tetragonal AgCuScAlS4 (#82) by r²SCAN → average electronic part of the relative permittivity 6.362, polarization-averaged long-wavelength refractive index 2.522
MgTe (P42/mnm), at 1 GPa by LDA → average electronic part of the relative permittivity 5.414, polarization-averaged long-wavelength refractive index 2.327, birefringence Δn (ne − no) 0.000
hexagonal Na3Sr3AsSb2 (#189) by PBEsol (remark: doubtful) → average electronic part of the relative permittivity 9.346, polarization-averaged long-wavelength refractive index 3.057
tetragonal Ca4PTe2Cl (#139) by AK13 → average electronic part of the relative permittivity 4.772, polarization-averaged long-wavelength refractive index 2.185, birefringence Δn (ne − no) -0.025
cubic Ca2Br3F (#224) by r²SCAN → average electronic part of the relative permittivity 3.084, polarization-averaged long-wavelength refractive index 1.756, birefringence Δn (ne − no) 0.000
Ag3CuS2 (R-3m) by r²SCAN → average electronic part of the relative permittivity 5.799, polarization-averaged long-wavelength refractive index 2.408
Sr3WO6 (C2/m) by r²SCAN → average electronic part of the relative permittivity 3.922, polarization-averaged long-wavelength refractive index 1.980
orthorhombic CaS3 (#41), -2.25% biaxial strain parallel to (001) by r²SCAN+D3(BJ)-ATM (remark: doubtful) → average electronic part of the relative permittivity 5.753, polarization-averaged long-wavelength refractive index 2.398
monoclinic Pb2O3 (#14), at 4 GPa by PBEsol (remark: doubtful) → average electronic part of the relative permittivity 7.771, polarization-averaged long-wavelength refractive index 2.788
monoclinic Cs2WO2F4 (#12) by r²SCAN+D3(BJ)-ATM → average electronic part of the relative permittivity 2.628, polarization-averaged long-wavelength refractive index 1.621
monoclinic LaAuS2O (#4) by r²SCAN → average electronic part of the relative permittivity 6.496, polarization-averaged long-wavelength refractive index 2.549
CsRb2InBr3Cl (Pm) by PBEsol → average electronic part of the relative permittivity 3.091, polarization-averaged long-wavelength refractive index 1.758
triclinic Cu2Al2S2TeSe (#1) by r²SCAN → average electronic part of the relative permittivity 6.979, polarization-averaged long-wavelength refractive index 2.642
Mg3HfTi2Ir3Al3 (Imm2) by r²SCAN → average electronic part of the relative permittivity 18.11, polarization-averaged long-wavelength refractive index 4.256
tetragonal Sr2SH2 (#139) by LDA → average electronic part of the relative permittivity 4.865, polarization-averaged long-wavelength refractive index 2.206, birefringence Δn (ne − no) 0.033
trigonal KMgRhCl6 (#149) by LDA → average electronic part of the relative permittivity 3.322, polarization-averaged long-wavelength refractive index 1.823, birefringence Δn (ne − no) -0.230